formula	system	functional	result
monocation [Ti(OH)$_2$(H$_2$O)$_4$]⁺ in water solution	octahedral, doublet	ωB97M-V/SMD//B3LYP-D4 with no outer waters	Ti charge in Knizia's intrinsic atomic orbital scheme 1.36 e; average OH ligand charge (IAO) -0.50 e; mean IAO partial charge on the H₂O ligands 0.16 e; net atomic charge of the most positive H from IAO population analysis 0.440 e; atomic spin population of titanium 1.01
aqueous [Ti(C6H6NO6)(OH)(H2O)]	distorted octahedral, singlet, ligand bound by 1 amine N and 3 carboxyl O; ligand, in any protonation state: nitrilotriacetate	ωB97M-V/SMD//B3LYP-D4 with no outer waters	Ti charge in Knizia's intrinsic atomic orbital scheme 1.50 e; intrinsic atomic orbital charge on the nitrilotriacetate ligand -1.46 e; net IAO charge on coordinated hydroxide -0.24 e; total IAO partial charge of the H₂O ligand 0.21 e; net atomic charge of the most positive H from IAO population analysis 0.450 e
[TiF$_4$(H$_2$O)$_2$]⁻ dissolved in water	octahedral, doublet	ωB97M-V/SMD//B3LYP-D4 with no outer waters	Ti charge in Knizia's intrinsic atomic orbital scheme 1.44 e; average F ligand charge (IAO) -0.67 e; mean IAO partial charge on the H₂O ligands 0.11 e; net atomic charge of the most positive H from IAO population analysis 0.427 e; atomic spin population of titanium 0.94
aqueous [Ti(C2O4)2(OH)2]²⁻	distorted octahedral, singlet, ligand bound by 4 carboxyl O; ligand, in any protonation state: oxalate	ωB97M-V/SMD//B3LYP-D4 with no outer waters	Ti charge in Knizia's intrinsic atomic orbital scheme 1.48 e; mean intrinsic atomic orbital charge per oxalate ligand -1.39 e; average OH ligand charge (IAO) -0.35 e; net atomic charge of the most positive H from IAO population analysis 0.412 e
dication [TiF$_2$(H$_2$O)$_4$]²⁺ in water	octahedral, singlet	ωB97M-V/SMD//B3LYP-D4 with no outer waters	Ti charge in Knizia's intrinsic atomic orbital scheme 1.70 e; average F ligand charge (IAO) -0.40 e; mean IAO partial charge on the H₂O ligands 0.27 e; net atomic charge of the most positive H from IAO population analysis 0.469 e
aqueous [Ti(H3SiO4)(OH)5]²⁻	octahedral, singlet, ligand bound by 1 O, protonated at O ×3; ligand, in any protonation state: silicate	ωB97M-V/SMD//B3LYP-D4 with no outer waters	Ti charge in Knizia's intrinsic atomic orbital scheme 1.48 e; net charge on the H$_3$SiO$_4$ ligand from IAO population analysis -0.80 e; average OH ligand charge (IAO) -0.54 e; net atomic charge of the most positive H from IAO population analysis 0.416 e
aqueous [TiO(SO4)(H2O)4]	distorted octahedral, singlet, ligand bound by 1 sulfuryl O; ligand, in any protonation state: sulfate	ωB97M-V/SMD//B3LYP-D4 with no outer waters	Ti charge in Knizia's intrinsic atomic orbital scheme 1.42 e; net charge on the SO$_4$ ligand from IAO population analysis -1.43 e; IAO-derived charge on the oxo (=O) ligand -0.61 e; mean IAO partial charge on the H₂O ligands 0.16 e; net atomic charge of the most positive H from IAO population analysis 0.453 e
dication [TiF(H$_2$O)$_5$]²⁺ in water	octahedral, doublet	ωB97M-V/SMD//B3LYP-D4 with no outer waters	Ti charge in Knizia's intrinsic atomic orbital scheme 1.49 e; IAO atomic charge of the fluorine ligand -0.51 e; mean IAO partial charge on the H₂O ligands 0.21 e; net atomic charge of the most positive H from IAO population analysis 0.448 e; atomic spin population of titanium 1.00
neutral complex [TiF$_2$(OH)$_2$(H$_2$O)$_2$] in water	distorted octahedral, singlet	ωB97M-V/SMD//B3LYP-D4 with no outer waters	Ti charge in Knizia's intrinsic atomic orbital scheme 1.56 e; average F ligand charge (IAO) -0.58 e; mean IAO partial charge on the H₂O ligands 0.14 e; average OH ligand charge (IAO) -0.34 e; net atomic charge of the most positive H from IAO population analysis 0.431 e